Calculations on a surface Si atom (bonded to 2 Si, and to N and F of the adsorbate; 2.9 Å below the adsorbate-free surface's top heavy atom) beside reacted NF3 (split into N (on Si) and 3 × F (on Si)) on silicon (100) surface (2×1) whose dimers each carry one hydrogen atom and one OH group, with all the groups on the same side of the row (surface coverage 0.85 nm⁻²) with r2SCAN on r2SCAN+rVV10 geometries (remark: other products may be lower) yield a Si Bader charge (ground state) of 1.22 e and a Bader charge on core-ionised Si, counting the hole's positive charge of 0.63 e. Calculations on B on Si's site next to N on C's site in 4H-SiC [P63mc] (4H polytype, charge 0, on the Si site with 4 C at 1.89 to 1.90 Å and the C site with 4 Si at 1.88 to 1.90 Å, atom: Si with 1 N at 1.80 Å and 3 C at 1.88 Å, 1.8 Å from the defect) with DFT (r2SCAN) yield a net Bader charge on Si in the ground state of 2.81 e and a defect-induced change in the Bader charge on silicon of 0.07 e. With r2SCAN on r2SCAN+rVV10 geometries, we obtain for a Si atom (bonded to 4 C) of gaseous (hexafluoroacetylacetonato)(vinyltrimethylsilane)copper (Cu(hfac)(vtms)) (in the isolated-molecule limit) a Si Bader charge (ground state) of 2.79 e and a Bader charge on core-ionised Si, counting the hole's positive charge of 1.85 e. Calculations on a Si atom (bonded to 4 O) of gaseous tetramethoxysilane (Si(OMe)4) (in the isolated-molecule limit) with r2SCAN on r2SCAN+rVV10 geometries yield a Si Bader charge (ground state) of 3.19 e and a Bader charge on core-ionised Si, counting the hole's positive charge of 3.42 e. Calculations on O on N's site next to a vacancy of Si in β-Si3N4 [P63/m] (charge -3, on the N site with 3 Si at 1.73 Å) with DFT (r2SCAN) yield a Si Bader charge averaged over 2 atoms located 2.2 Å from the center of the defect of 3.12 e, a Bader charge on a single N atom at 2.3 Å from the defect centre of -2.21 e, a N Bader charge averaged over 2 atoms located 2.4 Å from the center of the defect of -2.21 e, a Bader charge on a single N atom at 2.8 Å from the defect centre of -2.31 e, a Si Bader charge averaged over 2 atoms located 3.0 Å from the center of the defect of 3.08 e and a N Bader charge averaged over 2 atoms located 3.0 Å from the center of the defect of -2.31 e. Calculations on a surface Si atom (bonded to 3 Co and 2 Si, and to O of the adsorbate; 0.1 Å below the adsorbate-free surface's top heavy atom) beside intact adsorbed W(CO)6 on bare CoSi2(111), ending in a Si-Co-Si trilayer (coverage 0.91 per nm²) with r2SCAN on r2SCAN+rVV10 geometries (remark: partly dissociated, with a bond stretched by over 18%; at best metastable, as a reacted form is lower) yield a Si Bader charge (ground state) of 1.10 e and a Bader charge on core-ionised Si, counting the hole's positive charge of 0.33 e. Calculations on (111) cleavage through a layer of substitutional Si on Al sites in Al [Fm-3m, No. 225] (3.63 Si atoms/nm² (1 per 4 primitive in-plane cells), charge-neutral supercell, cleavage plane between atomic layers 2.30 Å apart, Si in the crystal prior to cleavage) with DFT (r2SCAN) yield a Bader charge on Si of -1.67 e, a minimum Si-Al distance of 2.789 Å and an elongation along the sheet normal of -0.08 Å. With r2SCAN on r2SCAN+rVV10 geometries, we obtain for a Si atom (bonded to O and 3 C) of intact adsorbed SiMe3(OEt) on amorphous Al<sub>2</sub>O<sub>3</sub> surface at a coverage of 7.2 OH per nm² (surface coverage 0.90 nm⁻²) (remark: one small patch, and a learned potential made the glass; the surface is metastable, as it has a lower form) a Si Bader charge (ground state) of 2.88 e, a Bader charge on core-ionised Si, counting the hole's positive charge of 2.10 e and a Bader electron gain ΔN of the adsorbate in response to core ionization (overestimates the transferred charge) of 0.08. With r2SCAN on r2SCAN+rVV10 geometries, we obtain for a Si atom (bonded to H and 3 N, and to N of the surface) of intact adsorbed SiH(NMe2)3 on pristine TiN (100) facet (surface coverage 0.86 nm⁻²) (remark: the hole is probably overscreened in this small cell) a Bader charge on core-ionised Si, counting the hole's positive charge of 2.50 e and a Bader electron gain ΔN of the adsorbate in response to core ionization (overestimates the transferred charge) of 0.77. Calculations on Si on Au's site at the top of the slip by 1/6[11-2] on (111) in Au [Fm-3m] with DFT (r2SCAN) yield a Bader charge of Si at the site nearest the fault plane of 0.61 e, a nearest-neighbour distance of Si at the site closest to the fault plane of 2.724 Å, a net atomic charge of Si from Bader analysis, far from the fault of 0.55 e, a d<sub>NN</sub>(Si) far from the fault of 2.882 Å and a V<sub>rel</sub> (far from the fault) of -2.0 Å3. Calculations on a Si atom (in SiH3; bonded to 3 H, and to O of the surface) of reacted SiH4 (split into SiH3 (on O) and H (on Hf)) on bare m-HfO<sub>2</sub>(-111) surface (surface coverage 0.76 nm⁻²) with r2SCAN on r2SCAN+rVV10 geometries (remark: other products may be lower) yield a Si Bader charge (ground state) of 2.77 e, a Bader charge on core-ionised Si, counting the hole's positive charge of 2.17 e and a Bader electron gain ΔN of the adsorbate in response to core ionization (overestimates the transferred charge) of 0.32. Calculations on a vacancy of O next to interstitial H in alpha-quartz SiO2 [P3221] (charge +1) with DFT (r2SCAN) yield a Bader charge on a single Si atom at 1.9 Å from the defect centre of 3.21 e, an O Bader charge averaged over 2 atoms located 2.1 Å from the center of the defect of -1.60 e, a Bader charge on a single O atom at 2.2 Å from the defect centre of -1.60 e, a Bader charge on a single Si atom at 2.6 Å from the defect centre of 3.09 e, a Bader charge on a single O atom at 3.1 Å from the defect centre of -1.61 e and a Bader charge on a single Si atom at 3.1 Å from the defect centre of 3.24 e. With r2SCAN on r2SCAN+rVV10 geometries, we obtain for a Si atom (in SiH3; bonded to 3 H, and to O of the surface) of the adsorbed product of the step O-H* + SiH3(NiPr2) → O-SiH3* + HNiPr2 on germanium (100) surface (2×1) whose dimers each carry one hydrogen atom and one OH group, with all the groups on the same side of the row (surface coverage 0.78 nm⁻²) (remark: the product may have lower forms) a Si Bader charge (ground state) of 2.78 e, a Bader charge on core-ionised Si, counting the hole's positive charge of 2.15 e and a Bader electron gain ΔN of the adsorbate in response to core ionization (overestimates the transferred charge) of 0.33. With DFT (r2SCAN), we obtain for the Si interstitial in WN [Pm-3m, No. 221] a Bader charge on Si of 3.21 e, an atomic magnetic moment of silicon of 0.0 Bohr magnetons, a defect relaxation volume of 8.0 Å3 and a minimum Si-N distance of 1.87 Å. With r2SCAN on r2SCAN+rVV10 geometries, we obtain for a Si atom (bonded to 3 Cl and Si; one of 2 alike) of intact adsorbed Si2Cl6 on clean Ru(0001) (surface coverage 0.99 nm⁻²) (remark: at best metastable, as a reacted form is lower) a Si Bader charge (ground state) of 2.25 e, a Bader charge on core-ionised Si, counting the hole's positive charge of 1.22 e, a Bader electron gain ΔN of the adsorbate in response to core ionization (overestimates the transferred charge) of 0.83 and a CLS_max − CLS_min for Si 2p3/2 over like atoms (initial state) of 0.07 eV. Calculations on an additional silicon atom in the amorphous W<sub>36</sub>Si<sub>14</sub>N<sub>50</sub> matrix (largest interstitial voids as initial sites, relaxed, arithmetic mean over sites) with DFT (r2SCAN) (remark: a learned potential made the glass) yield a Bader charge of Si at its equilibrium site of 1.75 e, a Bader atomic volume of Si in the relaxed resting position of 9.2 Å3, a magnetic moment of Si at its equilibrium site of 0.0 Bohr magnetons and a distance from Si to its nearest neighbor at rest of 1.77 Å. With DFT (r2SCAN), we obtain for a Si atom (bonded to 3 O at 1.62 to 1.67 Å and 1 Si at 2.49 Å; 1.3 Å from the defect's centre; 2.9 Å into the amorphous SiO2 from the electrode's outer plane) at an O vacancy (3.8 Å into the amorphous SiO2 from the electrode's outer plane) in a stack of a-SiO<sub>2</sub> between two Ru(0001) contacts (1.1 extra O/nm²) (remark: one small model of the interface) a Si Bader charge (ground state) of 2.60 e and a number of electrons gained by the core-ionized atom in bands within ~1 eV of E<sub>F</sub> of 0.01. Calculations on Si on Nb's site at the coherent twin boundary on (112) in Nb [Im-3m] (after sliding sideways from the ideal structure) with DFT (r2SCAN) yield a Bader charge of Si at the site nearest the fault plane of -1.18 e, a nearest-neighbour distance of Si at the site closest to the fault plane of 2.78 Å, a net atomic charge of Si from Bader analysis, far from the fault of -1.19 e, a d<sub>NN</sub>(Si) far from the fault of 2.826 Å and a V<sub>rel</sub> (far from the fault) of -5.9 Å3. Calculations on a Si atom (in Cl3Si; bonded to 3 Cl, and to O of the surface) of reacted SiCl4 (split into Cl3Si (on O and Zn) and Cl (on Ga)) on bare amorphous InGaZnO4 (coverage 0.86 per nm²) with r2SCAN on r2SCAN+rVV10 geometries (remark: one small patch, and a learned potential made the glass; other products may be lower) yield a Si Bader charge (ground state) of 2.98 e, a Bader charge on core-ionised Si, counting the hole's positive charge of 2.62 e and a Bader electron gain ΔN of the adsorbate in response to core ionization (overestimates the transferred charge) of 0.31. With DFT (r2SCAN), we obtain for a Si atom (bonded to 4 O at 1.60 to 1.63 Å; 4.6 Å into the amorphous SiO2 from the electrode's outer plane) in a stack of amorphous SiO<sub>2</sub> layer between (001)-oriented TiN electrodes with an additional 1.7 oxygen atoms per square nanometre (remark: one small model of the interface) a Si Bader charge (ground state) of 3.35 e and a number of electrons gained by the core-ionized atom in bands within ~1 eV of E<sub>F</sub> of 0.00. Calculations on a surface Si atom (bonded to 4 Ni and Si, and to Si of the adsorbate; 0.1 Å above the adsorbate-free surface's top heavy atom) beside reacted SiH2Cl2 (split into ClH2Si (on Ni and Si) and Cl (on Si)) on pristine NiSi(010) in the Pnma setting with b as the smallest lattice parameter (surface coverage 0.89 nm⁻²) with r2SCAN on r2SCAN+rVV10 geometries (remark: the thin slab distorts; the surface is metastable, as it has a lower form; other products may be lower) yield a Si Bader charge (ground state) of 0.38 e and a Bader charge on core-ionised Si, counting the hole's positive charge of -0.82 e. Calculations on a surface Si atom (bonded to Si and 2 Ge, and to Mo of the adsorbate; 0.1 Å below the adsorbate-free surface's top heavy atom) beside the adsorbed product of the step Si-H* + MoO2Cl2 → Si-MoO2Cl* + HCl on H-terminated Si<sub>0.5</sub>Ge<sub>0.5</sub>(100)-(2×1) (one H per dimer atom) (surface coverage 0.82 nm⁻²) with r2SCAN on r2SCAN+rVV10 geometries (remark: one random arrangement of the alloy; the product may have lower forms) yield a Si Bader charge (ground state) of 0.07 e and a Bader charge on core-ionised Si, counting the hole's positive charge of -0.90 e. With DFT (r2SCAN), we obtain for Si on Hf's site next to Si on Hf's site in HfZrO4 [Pc] (polar orthorhombic phase, Hf and Zr in alternate (001) planes, charge 0, atom: Si with 5 O at 1.71 to 1.86 Å, part of the defect) a net Bader charge on Si in the ground state of 3.19 e. With DFT (r2SCAN), we obtain for Si on In's site next to a vacancy of O in bixbyite In2O3 [Ia-3] (charge +3, on the In site with 6 O at 2.13 to 2.23 Å, atom: Si with 4 O at 1.66 to 1.69 Å, part of the defect) a net Bader charge on Si in the ground state of 3.17 e. With r2SCAN on r2SCAN+rVV10 geometries, we obtain for a Si atom (bonded to 3 Rh of the surface) of the adsorbed product of the step SiH3* → SiH2* + H* (earlier: SiH4 dissociates at its bond to H) on clean Rh(111) (surface coverage 1.01 nm⁻²) (remark: two H had left the Si atom beforehand, which the equation doesn't show; the product may have lower forms) a Si Bader charge (ground state) of 0.93 e, a Bader charge on core-ionised Si, counting the hole's positive charge of 0.21 e and a Bader electron gain ΔN of the adsorbate in response to core ionization (overestimates the transferred charge) of 1.72. With DFT (r2SCAN), we obtain for Si diffusing interstitially in Ta<sub>2</sub>C [P-3m1, No. 164] a Bader charge on Si in the most stable configuration of -0.74 e, a μ(Si) in the lowest-energy state of 0.0 Bohr magnetons, a relaxation volume in the lowest-energy state of 14.0 Å3, a shortest Si–Ta interatomic distance in the most stable configuration of 2.32 Å and a shortest Si–C interatomic distance in the most stable configuration of 2.53 Å. With DFT (r2SCAN), we obtain for a F–F defect pair (F<sub>O</sub>–F<sub>O</sub>) in sinoite (Si<sub>2</sub>N<sub>2</sub>O) (charge 0, atom: Si with 1 F at 1.75 Å, 3 N at 1.78 to 1.99 Å and 1 Si at 2.45 Å, 1.2 Å from the defect) a net Bader charge on Si in the ground state of 2.52 e and a defect-induced change in the Bader charge on silicon of -0.61 e. Calculations on a Si atom (bonded to 2 N and 2 C) of intact adsorbed SiMe2(NMe2)2 on pristine RuAl (110) facet (surface coverage 1.00 nm⁻²) with r2SCAN on r2SCAN+rVV10 geometries yield a Si Bader charge (ground state) of 2.88 e. Calculations on a Si–H defect pair (Si<sub>Ge</sub>–H<sub>i</sub>) in rutile GeO<sub>2</sub> (charge +1, atom: Si with 6 O at 1.71 to 2.04 Å, part of the defect) with DFT (r2SCAN) yield a net Bader charge on Si in the ground state of 3.24 e. With r2SCAN on r2SCAN+rVV10 geometries, we obtain for a Si atom (bonded to 3 Cl and Si; one of 2 alike) of intact adsorbed Si2Cl6 on O-covered Ir(111) (0.25 ML, fcc sites, 2×2) (surface coverage 0.98 nm⁻²) (remark: at best metastable, as a reacted form is lower) a Si Bader charge (ground state) of 2.25 e, a Bader charge on core-ionised Si, counting the hole's positive charge of 1.32 e, a Bader electron gain ΔN of the adsorbate in response to core ionization (overestimates the transferred charge) of 0.52 and a CLS_max − CLS_min for Si 2p3/2 over like atoms (initial state) of 0.13 eV. With r2SCAN on r2SCAN+rVV10 geometries, we obtain for a Si atom (bonded to 3 C and Cl) of intact adsorbed SiMe3Cl on distorted, bare (100) slab of cubic TaN (surface coverage 0.65 nm⁻²) (remark: the thin slab distorts; the surface is metastable, as it has a lower form; at best metastable, as a reacted form is lower; the hole is probably overscreened in this small cell) a Bader charge on core-ionised Si, counting the hole's positive charge of 1.70 e and a Bader electron gain ΔN of the adsorbate in response to core ionization (overestimates the transferred charge) of 0.76. Calculations on a F–H defect pair (F<sub>O</sub>–H<sub>i</sub>) in hafnon (HfSiO<sub>4</sub>) (charge 0, atom: Si with 1 H at 1.45 Å, 3 O at 1.64 to 1.65 Å and 1 F at 2.10 Å, 1.5 Å from the defect) with DFT (r2SCAN) yield a net Bader charge on Si in the ground state of 3.08 e and a defect-induced change in the Bader charge on silicon of -0.11 e.